DFT results

* wurtzite AlN in P63mc, Li on Al's site next to Si on Al's site: r²SCAN binding energy (positive if they attract) (Li_Al(0) + Si_Al(+1) → Li_Al–Si_Al(+1)) 0.37 eV, binding energy (positive if they attract) (Li_Al(-1) + Si_Al(+1) → Li_Al–Si_Al(0)) 0.80 eV, binding energy (positive if they attract) (Li_Al(-2) + Si_Al(+1) → Li_Al–Si_Al(-1)) 1.25 eV
* Ba3ZnAl4(100) surface in No. 59, top layer Al, then Ba3ZnAl2: r²SCAN outer atoms move out from slab middle (Al) -0.34 Å
* 2H-WS2 in P63/mmc, Mo on W's site, in the growth that favours it most: r2SCAN+rVV10 with HSE06 band edges formation energy with Fermi level in mid gap -0.03 eV
* beta-Si3N4, pair made of a Hf-on-Si substitution and a Si vacancy: r²SCAN (remark: Hf_Si–v_Si(0) can rearrange into a lower defect; the host may rearrange around Hf_Si–v_Si(0); Hf_Si–v_Si can rearrange into a lower defect; v_Si can rearrange into a lower defect) binding energy (positive if they attract) (Hf_Si(0) + v_Si(0) → Hf_Si–v_Si(0)) 1.88 eV